{"compound": "Na3TiCl6", "space_group": "P21/c", "method": "HSE06", "size of the largest magnetic moment inside any titanium atomic sphere [μB]": 0.83}
{"compound": "U4PbO12", "space_group": "C2/m", "method": "HSE06", "size of the largest magnetic moment inside any uranium atomic sphere [μB]": 0.88}
{"compound": "Pd2AgF6", "space_group": "C2/m", "method": "HSE06", "size of the largest magnetic moment inside any silver atomic sphere [μB]": 0.58}
{"compound": "VMg2Cl6", "space_group": "C2/m", "method": "HSE06", "size of the largest magnetic moment inside any vanadium atomic sphere [μB]": 2.49}
{"compound": "KTiCl4", "space_group": "C2/c", "method": "HSE06", "size of the largest magnetic moment inside any titanium atomic sphere [μB]": 0.81}
{"compound": "CoK2Si3O8", "space_group": "P1", "method": "HSE06", "size of the largest magnetic moment inside any cobalt atomic sphere [μB]": 2.52}
{"compound": "HgCu2CaRa2O6", "space_group": "P4/mmm", "method": "HSE06", "size of the largest magnetic moment inside any copper atomic sphere [μB]": 0.65}
{"compound": "Ba2LuUO6", "space_group": "I4/m", "method": "HSE06", "size of the largest magnetic moment inside any uranium atomic sphere [μB]": 0.88}